Relaxed structures from a DFT study of interstitial Cu at the As core of the 90° Shockley partial in AlAs (F-43m)

They can include metastable forms and reference structures, such as a clean host or a free molecule. Learned potentials proposed many of the starting structures, and made any amorphous part.

The defect in the dipole's cell (Al288As288Cu, charge -1), relaxed in r2SCAN:
577
Lattice="19.6482 -19.728 0.0167 22.0094 19.728 -0.0284 0 0 16.0645" pbc="T T T"
As 20.439 -16.872 0.03
Al 22.723 -16.022 0.028
As 15.602 -13.701 0.015
As 22.628 -13.561 0.013
Al 17.935 -12.816 0.014
As 10.977 -10.294 0.01
As 17.95 -10.333 0.007
Al 20.277 -9.485 0.004
As 20.333 -7.016 0.001
Al 22.657 -6.168 -0.001
Al 8.626 -6.137 0.012
As 36.361 -3.806 0.023
As 8.551 -3.666 0.019
As 22.781 -3.707 0.001
Al 3.846 -2.871 0.018
Al 25.109 -2.859 0.001
As 25.361 -0.404 0.014
Al 20.884 0.413 -0.004
Al 27.688 0.438 0.026
As 35.226 2.716 0.017
As 21.168 2.864 -0.01
As 28.121 2.881 -0.003
Al 37.666 3.51 0.002
Al 23.505 3.706 -0.003
As 30.595 6.148 -0.011
As 23.623 6.167 -0.011
Al 32.951 6.933 -0.013
Al 25.956 6.989 -0.005
As 25.999 9.455 -0.011
Al 21.375 10.274 -0.018
Al 28.327 10.276 -0.008
As 21.347 12.727 -0.018
As 28.315 12.747 -0.014
Al 16.75 13.491 -0.006
Al 23.651 13.559 -0.017
As 23.556 16.013 -0.016
Al 18.953 16.891 0.001
As 38.085 -0.468 0.057
As 3.514 -0.421 0.097
Al 34.46 0.33 0.062
Al 1.171 0.4 0.051
Al 8.008 0.438 0.064
Al 14.049 0.635 0.159
Al 11.519 0.654 1.532
As 32.955 -3.929 1.949
As 12.258 -3.616 1.869
Al 39.372 0.344 1.921
Al 31.114 0.394 1.923
As 10.95 2.989 1.938
As 16.952 -16.914 2.02
Al 19.251 -16.048 2.022
As 19.155 -13.584 2.017
As 26.062 -13.505 1.993
Al 14.451 -12.813 2.017
Al 21.464 -12.745 2.015
As 14.469 -10.318 2.009
As 21.45 -10.283 2.009
As 28.336 -10.24 1.987
Al 16.802 -9.484 2.013
Al 30.648 -9.47 1.992
Al 9.821 -9.431 2.025
Al 23.757 -9.432 2.007
As 16.857 -7.006 2.015
As 23.805 -6.978 2.004
As 30.647 -7.043 1.992
As 9.844 -6.93 2.017
Al 32.968 -6.333 1.977
Al 19.196 -6.183 2.011
Al 12.192 -6.112 1.954
Al 26.12 -6.141 1.997
As 5.067 -3.671 2.031
As 19.328 -3.718 2.015
As 26.232 -3.688 1.999
Al 35.192 -3.048 2.039
Al 14.68 -2.868 1.975
Al 21.673 -2.871 2.013
Al 28.556 -2.868 1.993
As 15.172 -0.435 2.037
As 21.958 -0.418 2.026
As 28.794 -0.413 2.027
Al 17.489 0.412 1.997
Al 24.307 0.432 2.042
As 31.677 2.817 1.995
As 4.233 2.873 2.012
As 17.736 2.861 1.993
As 24.64 2.883 2.012
Al 34.102 3.588 2.016
Al 20.053 3.701 1.998
Al 27.01 3.693 2.034
Al 6.479 3.779 1.976
Al 13.224 3.833 1.992
As 34.112 6.084 2.01
As 20.166 6.156 1.991
As 27.11 6.164 2.009
As 13.287 6.255 1.992
Al 15.605 6.997 1.993
Al 22.482 6.996 1.996
Al 29.461 6.959 2.023
Al 8.7 7.055 1.954
As 15.62 9.43 1.99
As 29.503 9.447 2.003
As 22.526 9.455 1.993
Al 17.924 10.243 1.992
Al 24.843 10.289 1.996
As 17.904 12.681 1.996
As 24.83 12.752 1.995
Al 20.188 13.54 1.993
Al 27.147 13.589 1.998
As 20.098 15.984 1.992
Al 22.37 16.84 1.994
As 22.077 19.29 2.015
Al 7.383 -2.797 2.06
Al 4.694 0.433 2.074
As 7.092 -0.339 2.188
As 34.68 -0.641 2.368
As 32.461 -0.638 3.671
As 11.81 -0.424 3.733
Al 31.926 -3.039 3.949
Al 11.186 -2.816 3.932
As 20.442 -16.857 4.033
Al 22.736 -16.018 4.036
As 15.677 -13.581 4.023
As 22.631 -13.558 4.023
Al 17.997 -12.755 4.025
Al 24.923 -12.709 4.016
As 10.982 -10.29 4.032
As 17.982 -10.289 4.019
As 24.904 -10.256 4.011
Al 20.303 -9.46 4.018
Al 13.312 -9.445 4.011
Al 27.207 -9.424 4
As 20.356 -6.998 4.013
As 27.237 -6.98 4.003
As 13.342 -6.945 3.991
Al 15.697 -6.156 4.017
Al 22.676 -6.152 4.011
Al 29.551 -6.184 4.001
Al 8.691 -6.039 4.03
As 36.348 -3.805 4.042
As 15.795 -3.678 4.023
As 22.811 -3.696 4.01
As 29.603 -3.742 4.005
As 8.725 -3.514 4.039
Al 3.831 -2.869 4.032
Al 18.18 -2.882 4.016
Al 25.141 -2.848 4.017
As 3.519 -0.412 4.048
As 25.457 -0.403 4.027
As 38.359 -0.439 3.998
Al 1.176 0.419 4.029
Al 14.078 0.425 4.038
Al 20.845 0.418 4.032
As 28.175 2.842 4.037
As 35.462 2.845 3.986
As 14.312 2.882 3.969
As 21.164 2.868 4.009
As 7.554 3.023 4.01
Al 16.619 3.697 3.996
Al 23.504 3.714 4.015
Al 37.791 3.68 3.988
Al 9.831 3.837 3.977
As 16.719 6.145 3.996
As 30.628 6.088 4.032
As 23.626 6.177 4.005
As 9.85 6.269 3.955
Al 32.964 6.941 4.02
Al 19.028 6.97 3.999
Al 25.96 7.008 4.009
Al 12.148 7.058 3.994
As 19.066 9.418 3.997
As 12.153 9.484 3.992
As 26.017 9.479 4.003
Al 14.474 10.236 3.997
Al 21.367 10.266 4.001
Al 28.351 10.313 4.005
As 14.465 12.664 3.993
As 21.344 12.721 4.001
As 28.369 12.802 4
Al 16.757 13.486 4.005
Al 23.645 13.559 4.001
As 23.547 16.015 4.004
Al 18.944 16.828 3.992
As 18.494 -0.429 4.053
Al 27.847 0.37 4.137
Al 36.057 0.426 4.056
Al 30.584 3.585 4.053
Al 8.063 0.634 4.283
Al 10.378 0.657 5.382
As 10.968 2.978 5.942
As 16.967 -16.861 6.045
Al 19.28 -16.031 6.044
As 19.17 -13.567 6.038
As 26.063 -13.5 6.039
Al 14.496 -12.762 6.031
Al 21.478 -12.738 6.034
As 14.488 -10.282 6.018
As 21.456 -10.276 6.027
As 28.346 -10.236 6.007
Al 16.821 -9.465 6.024
Al 9.823 -9.43 6.038
Al 23.762 -9.429 6.017
Al 30.656 -9.446 6.016
As 16.87 -6.995 6.015
As 23.809 -6.975 6.018
As 30.663 -7.013 6.016
As 9.845 -6.93 6.036
Al 32.975 -6.252 6.015
Al 19.208 -6.176 6.018
Al 12.191 -6.107 6.018
Al 26.124 -6.141 6.012
As 32.962 -3.821 6.013
As 5.045 -3.7 6.027
As 19.338 -3.716 6.012
As 26.248 -3.695 6.013
As 12.252 -3.608 6.019
Al 21.683 -2.871 6.014
Al 35.207 -2.918 6.019
Al 7.35 -2.822 6.034
Al 28.555 -2.802 6.012
As 29.158 -0.452 6.009
As 21.981 -0.421 6.015
As 35.046 -0.449 6.036
Al 32.672 0.325 6.006
Al 24.321 0.427 6.01
Al 39.404 0.415 6.026
As 31.928 2.735 6.012
As 4.222 2.884 6.039
As 17.712 2.856 6.011
As 24.647 2.883 6.015
Al 34.261 3.633 6.017
Al 20.038 3.692 6.012
Al 27.016 3.702 6.019
Al 6.478 3.783 6.04
Al 13.24 3.78 5.961
As 20.159 6.148 6.009
As 34.181 6.118 6.016
As 13.283 6.216 5.989
As 27.11 6.172 6.014
Al 15.596 6.987 5.999
Al 22.475 6.99 6.009
Al 29.462 6.965 6.017
Al 8.707 7.054 5.976
As 15.619 9.421 6
As 22.522 9.447 6.007
As 29.504 9.453 6.011
Al 17.925 10.234 6.004
Al 24.838 10.281 6.008
As 17.909 12.674 6.005
As 24.823 12.741 6.005
Al 20.189 13.547 6.007
Al 27.138 13.571 6.002
As 20.094 16.004 6.011
Al 22.375 16.852 6.013
As 22.106 19.313 6.031
Al 14.657 -2.847 6.055
As 6.837 -0.41 6.138
Al 4.548 0.429 6.089
Al 17.369 0.414 6.065
As 14.978 -0.386 6.15
As 10.369 -0.39 7.696
Al 10.875 -2.821 7.947
Al 27.834 0.366 7.882
Al 9.861 3.816 7.948
As 15.681 -13.566 8.048
As 22.633 -13.554 8.046
Al 18.003 -12.745 8.048
Al 24.914 -12.68 8.034
As 10.985 -10.301 8.046
As 17.982 -10.278 8.039
As 24.899 -10.236 8.029
Al 13.318 -9.467 8.03
Al 20.305 -9.454 8.035
Al 27.205 -9.423 8.016
As 13.369 -6.983 8.007
As 20.35 -6.992 8.031
As 27.233 -6.982 8.021
Al 15.718 -6.18 8.028
Al 22.673 -6.154 8.025
Al 29.544 -6.189 8.028
Al 8.627 -6.133 8.045
As 29.588 -3.752 8.018
As 36.337 -3.804 8.001
As 15.848 -3.714 8.023
As 22.8 -3.696 8.023
Al 3.856 -2.865 8.049
Al 18.214 -2.893 8.026
Al 25.132 -2.85 8.007
As 18.547 -0.445 8.018
As 25.444 -0.404 7.998
Al 20.877 0.414 8.016
Al 36.02 0.411 8.037
As 28.19 2.837 7.995
As 35.484 2.839 8.043
As 7.627 2.899 8.024
As 21.163 2.866 8.018
As 14.337 3.03 8.012
Al 30.614 3.567 7.997
Al 16.663 3.749 8.019
Al 23.5 3.708 8.013
Al 37.803 3.698 8.036
As 30.636 6.076 7.999
As 9.847 6.248 7.981
As 16.732 6.186 8.014
As 23.618 6.169 8.017
Al 32.975 6.922 8.023
Al 12.151 7.031 7.998
Al 19.042 6.989 8.017
Al 25.95 6.995 8.016
As 19.074 9.433 8.014
As 12.153 9.462 8.002
As 25.998 9.461 8.017
Al 14.471 10.226 8.004
Al 21.376 10.273 8.015
Al 28.326 10.282 8.015
As 14.461 12.655 8.004
As 21.354 12.727 8.012
As 28.316 12.753 8.015
Al 16.752 13.485 8
Al 23.656 13.562 8.015
As 23.565 16.019 8.014
Al 18.934 16.828 8.021
As 20.444 -16.853 8.062
Al 22.732 -16.014 8.061
As 8.551 -3.662 8.053
Al 31.903 -3.036 8.068
As 3.531 -0.414 8.124
As 38.339 -0.433 8.061
Al 1.203 0.427 8.072
Al 8.007 0.441 8.098
Al 14.046 0.635 8.194
As 32.408 -0.644 8.298
Al 11.518 0.655 9.566
As 34.624 -0.612 9.745
As 12.259 -3.617 9.903
As 26.059 -13.508 10.029
As 14.472 -10.307 10.046
As 21.455 -10.275 10.044
As 28.332 -10.247 10.023
Al 16.808 -9.475 10.049
Al 30.645 -9.479 10.029
Al 23.76 -9.431 10.041
As 30.64 -7.055 10.034
As 16.86 -6.999 10.048
As 23.8 -6.978 10.036
As 9.845 -6.93 10.049
Al 32.961 -6.336 10.048
Al 19.2 -6.179 10.041
Al 12.193 -6.112 9.989
Al 26.113 -6.147 10.028
As 19.332 -3.714 10.044
As 26.216 -3.695 10.025
Al 35.153 -3.014 9.979
Al 14.682 -2.868 10.009
Al 21.679 -2.87 10.032
Al 28.538 -2.88 10.029
As 21.967 -0.417 10.032
As 28.765 -0.424 9.987
Al 17.491 0.411 10.029
Al 24.32 0.428 10.002
Al 39.47 0.441 10.022
As 17.736 2.861 10.024
As 24.642 2.88 10.015
As 10.948 2.99 9.97
Al 34.176 3.522 10.041
Al 20.052 3.7 10.028
Al 27.013 3.686 9.992
Al 6.476 3.777 10.011
Al 13.223 3.834 10.025
As 34.138 6.043 10.032
As 20.165 6.155 10.026
As 27.111 6.16 10.013
As 13.285 6.257 10.023
Al 8.698 7.05 9.989
Al 15.604 7 10.023
Al 22.481 6.995 10.025
Al 29.462 6.957 10
As 15.619 9.433 10.018
As 29.504 9.447 10.013
As 22.526 9.455 10.025
Al 17.923 10.244 10.019
Al 24.843 10.29 10.026
As 17.904 12.685 10.009
As 24.83 12.754 10.028
Al 20.191 13.536 10.018
Al 27.147 13.592 10.028
As 20.105 15.988 10.013
Al 22.38 16.841 10.021
As 22.123 19.3 10.034
As 16.981 -16.849 10.076
Al 19.29 -16.022 10.075
As 19.173 -13.561 10.059
Al 14.461 -12.798 10.056
Al 21.48 -12.734 10.054
Al 9.823 -9.432 10.051
As 32.929 -3.938 10.069
As 5.067 -3.669 10.065
Al 7.383 -2.795 10.094
As 15.173 -0.435 10.07
Al 4.693 0.435 10.114
Al 31.098 0.36 10.07
As 31.726 2.779 10.052
As 4.228 2.873 10.051
As 7.091 -0.337 10.222
As 11.81 -0.423 11.767
As 24.89 -10.269 12.048
Al 13.308 -9.451 12.049
Al 27.191 -9.446 12.036
As 20.348 -7.002 12.047
As 27.202 -7.008 12.041
As 13.342 -6.95 12.027
Al 22.667 -6.157 12.043
Al 29.512 -6.234 12.043
As 29.532 -3.808 12.048
As 36.338 -3.795 11.986
As 22.795 -3.701 12.04
Al 18.184 -2.883 12.047
Al 25.121 -2.857 12.035
Al 11.186 -2.815 11.965
Cu 34.123 -0.503 11.995
As 38.439 -0.457 12.009
As 25.383 -0.405 12.028
Al 27.716 0.43 12.015
As 14.314 2.882 12
As 21.169 2.864 12.035
As 28.127 2.876 12.026
As 7.554 3.021 12.045
Al 16.621 3.696 12.027
Al 23.508 3.707 12.027
Al 30.513 3.668 12.02
Al 9.83 3.834 12.011
As 16.72 6.144 12.025
As 30.6 6.144 12.026
As 23.63 6.171 12.03
As 9.849 6.266 11.99
Al 32.957 6.927 12.026
Al 19.028 6.975 12.033
Al 25.964 7 12.024
Al 12.147 7.053 12.028
As 19.062 9.426 12.03
As 12.153 9.478 12.027
As 26.018 9.473 12.028
Al 14.477 10.222 12.034
Al 21.367 10.266 12.032
Al 28.35 10.31 12.022
As 14.472 12.644 12.039
As 21.34 12.721 12.033
As 28.369 12.8 12.027
Al 16.754 13.495 12.011
Al 23.642 13.557 12.033
As 23.542 16.014 12.037
Al 18.943 16.802 12.018
As 20.438 -16.863 12.089
Al 22.732 -16.024 12.082
As 15.671 -13.577 12.067
As 22.626 -13.566 12.065
Al 17.994 -12.756 12.067
Al 24.917 -12.72 12.053
As 10.981 -10.3 12.056
As 17.977 -10.292 12.056
Al 20.298 -9.463 12.052
Al 15.697 -6.16 12.053
Al 8.69 -6.039 12.061
As 15.798 -3.68 12.056
As 8.724 -3.514 12.072
Al 31.825 -3.051 12.058
Al 3.827 -2.871 12.066
As 31.857 -0.652 12.088
As 3.513 -0.415 12.086
As 18.505 -0.43 12.081
Al 1.167 0.414 12.09
Al 14.08 0.426 12.071
Al 20.86 0.413 12.051
As 35.456 2.848 12.07
Al 37.789 3.692 12.063
Al 36.219 0.496 12.157
Al 8.06 0.631 12.32
Al 10.377 0.656 13.417
As 28.344 -10.241 14.042
As 30.663 -7.024 14.049
Al 26.103 -6.15 14.049
As 33 -3.84 14.041
As 19.331 -3.725 14.047
Al 35.282 -3.008 14.04
Al 21.676 -2.878 14.05
As 21.973 -0.426 14.05
Al 24.304 0.433 14.046
As 31.65 2.811 14.029
As 17.719 2.856 14.043
As 24.63 2.884 14.044
As 10.969 2.976 13.975
Al 20.047 3.69 14.043
Al 26.986 3.708 14.041
Al 13.242 3.777 13.994
As 20.163 6.148 14.04
As 34.108 6.059 14.037
As 13.285 6.212 14.022
As 27.102 6.176 14.041
Al 8.705 7.049 14.011
Al 15.6 6.978 14.031
Al 22.482 6.985 14.04
Al 29.446 6.989 14.037
As 15.625 9.408 14.032
As 22.523 9.444 14.039
As 29.497 9.469 14.039
Al 17.919 10.253 14.036
Al 24.841 10.274 14.038
As 17.893 12.698 14.035
As 24.82 12.735 14.037
Al 20.181 13.548 14.04
Al 27.136 13.563 14.034
As 20.08 15.995 14.048
Al 22.36 16.847 14.047
As 16.928 -16.931 14.097
Al 19.239 -16.065 14.097
As 19.146 -13.597 14.077
As 26.062 -13.505 14.074
Al 14.443 -12.822 14.076
Al 21.457 -12.755 14.073
As 14.466 -10.326 14.056
As 21.441 -10.292 14.062
Al 16.799 -9.492 14.062
Al 30.655 -9.455 14.052
Al 9.822 -9.431 14.062
Al 23.748 -9.44 14.053
As 16.859 -7.016 14.051
As 23.79 -6.984 14.053
As 9.845 -6.93 14.065
Al 32.977 -6.263 14.055
Al 19.197 -6.189 14.054
Al 12.191 -6.107 14.051
As 5.041 -3.706 14.061
As 26.201 -3.696 14.054
As 12.254 -3.607 14.051
Al 28.515 -2.869 14.05
Al 7.346 -2.825 14.068
Al 14.659 -2.847 14.087
As 35.353 -0.606 14.075
As 28.713 -0.41 14.068
Al 4.54 0.421 14.131
Al 17.381 0.413 14.095
Al 31.043 0.386 14.054
As 4.224 2.877 14.078
Al 34.085 3.55 14.059
Al 6.479 3.779 14.076
As 22.069 19.301 14.074
As 6.831 -0.413 14.174
As 14.987 -0.386 14.181
Al 39.317 0.32 14.185
As 10.369 -0.392 15.728
Al 27.205 -9.417 16.047
As 13.367 -6.988 16.039
As 29.621 -3.725 16.044
Al 31.933 -2.945 16.029
Al 10.874 -2.822 15.978
As 32.13 -0.486 15.999
As 14.341 3.03 16.044
Al 30.51 3.673 16.049
Al 9.863 3.814 15.98
As 9.848 6.246 16.015
As 16.736 6.184 16.048
Al 12.151 7.025 16.031
Al 19.043 6.994 16.046
As 19.071 9.441 16.044
As 12.153 9.455 16.036
Al 14.475 10.205 16.035
As 14.473 12.626 16.026
Al 24.909 -12.682 16.066
As 24.898 -10.236 16.061
Al 13.313 -9.472 16.061
As 27.237 -6.971 16.051
Al 15.715 -6.184 16.061
Al 29.551 -6.173 16.05
As 15.848 -3.717 16.056
Al 18.213 -2.895 16.061
As 18.552 -0.447 16.054
As 7.631 2.896 16.057
Al 16.668 3.747 16.051
